Simulation summary

Q: What does r2SCAN meta-GGA give for trigonal Al5InNSb5 (P3m1)?
A: The average volume per atom is 27 Å³/atom.